HSE06 hybrid DFT predicts that an iron interstitial defect in fluorite cerium(IV) oxide (chemical potentials referenced to the elemental phases) (remark: a lower state may be missing; a hybrid suits this metal reservoir poorly; not checked against measurements) has a formation energy with Fermi level in mid gap of -0.24 eV, a most stable charge with Fermi level in mid gap of 2 e, a formation energy with Fermi level at valence band top (charge +5) of -6.80 eV, a formation energy with Fermi level at valence band top (charge +4) of -6.23 eV, a formation energy with Fermi level at valence band top (charge +3) of -5.55 eV and a formation energy with Fermi level at valence band top (charge +2) of -3.87 eV. HSE06 hybrid DFT predicts that germanium substituting for gallium next to a nitrogen self-interstitial in gallium(III) nitride (charge +1, spin 1/2, about C1 symmetry, nucleus: Ga with 4 N at 1.93 to 1.95 Å, 4.54 Å from the atom with the most spin) has a quadrupole coupling eQVzz/h of ⁶⁹Ga of -5.10 MHz, a field-gradient asymmetry η of 0.37, a net spin on the atom (in its Voronoi cell) of 0.004 electrons, a net s spin on the atom (in its PAW sphere) of 0.001 electrons, a net p spin on the atom (in its PAW sphere) of 0.003 electrons and a net d spin on the atom (in its PAW sphere) of 0.001 electrons. rev-vdW-DF2 gives the reaction N2H4* → 2 NH2* on Rh(211) precovered with 1.7 hfac per nm² (1.78 nm² cell, hfac: hexafluoroacetylacetonate) (remark: this method missed its lab check on clean surfaces' barriers; the layer has a lower arrangement that the search missed; the search may have missed a lower arrangement of the layer) a reverse activation barrier from the separately adsorbed products of 2.24 eV. r2SCAN meta-GGA predicts that an extra Ta atom in organosilicate glass (SiCOH) with CH2 as a quarter of its bridges (charge +2, mean over cells' lowest sites) (remark: this method missed its lab check; the glass is a bond-switching model) has a distance from Ta to its nearest atom of 1.73 Å. r²SCAN ΔSCF on r²SCAN+rVV10 geometries predicts that a C atom (bonded to 3 H and Si; C-Si 1.84 Å) of intact adsorbed SiMe3(OEt) on surface of dried amorphous SiO2, with exposed Si atoms under strain and 1.4 free OH per square nanometre (coverage 0.69 × 10¹⁴ cm⁻²) (remark: not checked against measurements; one small patch, and a learned potential made the glass; the surface is metastable, as it has a lower form) has a core-level C 1s binding-energy shift (relative to C bonded to 3 H and Si in gaseous SiMe3(OEt), 1.86 Å from its heavy neighbour) of 0.18 eV, an initial-state part of the C 1s shift (relative to C bonded to 3 H and Si in gaseous SiMe3(OEt), 1.86 Å from its heavy neighbour) of 0.96 eV and a final-state (screening) part of the C 1s shift (relative to C bonded to 3 H and Si in gaseous SiMe3(OEt), 1.86 Å from its heavy neighbour) of -0.78 eV. r²SCAN on HSE06 geometries gives a vanadium interstitial defect in zinc-blende Si0.5Ge0.5 (space group F-43m, No. 216) (an ordered alloy, charge 0, spin 1/2, about C3v symmetry, nucleus: V with 4 Si at 2.42 to 2.53 Å and 6 Ge at 2.78 to 2.85 Å, part of the defect and with the most spin) (remark: transition-metal guests' couplings missed their lab check; the ground state is unsure; the orbital term is left out, and may be large) an isotropic ⁵¹V hyperfine coupling a of -23.2 MHz and an axial ⁵¹V hyperfine coupling b (A∥ = a + 2b) of 23.6 MHz. LAK on r²SCAN geometries predicts that an O atom (bonded to 2 Ga and 2 Zn at 1.87 to 2.28 Å) in non-crystalline Ga-Zn oxide of metal composition Ga:Zn = 1:2 (sample 6, generated by quenching, no defect introduced) (remark: such values missed their lab check; a learned potential made the glass) has a quadrupole coupling C_Q of ¹⁷O of -4.45 MHz. ωB97M-V//ωB97X-D3(BJ) predicts that the reaction of Ti(CH3)Cl3 with Si2Cl6 to form Ti(SiCl3)(CH3)Cl2 and SiCl4 in the gas phase has a Eckart tunneling factor at the highest transition state (100 °C) of 1, a Eckart tunneling factor at the highest transition state (200 °C) of 1, a Eckart tunneling factor at the highest transition state (300 °C) of 1 and a Eckart tunneling factor at the highest transition state (400 °C) of 1. r²SCAN+rVV10 gives a C atom (in C9H24HfN3; bonded to 3 H and C; one of 3 alike) of the adsorbed product of the step O-H* + Hf(NEtMe)4 → O-Hf(NEtMe)3* + HNEtMe on hydroxylated α-Al2O3(0001) substrate with 5.1 × 10¹⁴ terminal and 5.1 × 10¹⁴ bridging OH groups per cm² (coverage 0.73 × 10¹⁴ cm⁻²) (remark: the product may have lower forms) a bond length C-H of 1.09 Å, a bond length C-C of 1.52 Å and a height above the adsorbate-free surface's top heavy atom of 3.7 Å. r²SCAN+rVV10 predicts that one Cl atom on free-standing graphene with a divacancy whose 4 rim atoms each carry one H (where it lands) has a distance from the sheet's mid-plane of 2.35 Å, a Bader charge of Cl of -0.32 e, a magnetic moment in the PAW sphere of Cl of 0.06 μB, a shortest distance from the guest Cl to the sheet's C of 1.91 Å, a largest displacement of an atom of the sheet of 0.36 Å and a net spin moment of 1 μB. HISS gives the F_O defect in melt-quenched amorphous InGaZnO4 (quench rate: 3 K/ps) (at the oxygen site whose three bonds to gallium measured 1.89, 1.89 and 1.92 Å before defect formation) (remark: a learned potential made the glass; not checked against measurements; one site in one model; one of its charges may have a lower form; includes a lasting rearrangement of the glass) a transition level below conduction band (+1/-1) of -0.49 eV. HISS predicts that H_i near the a-HfO2/a-Al2O3 interface (depth of 1.1 Å in amorphous Al2O3 from interface 1, 1 O neighbor(s) in charge state +1, 1 Al and 1 Hf neighbor(s) in charge state -1) (remark: one site in one model; a metastable level in HSE06; its depth differs with its charge; the same calculation in HSE06 missed its lab check) has a transition level above valence band of amorphous HfO2 (+1/0) of 5.93 eV.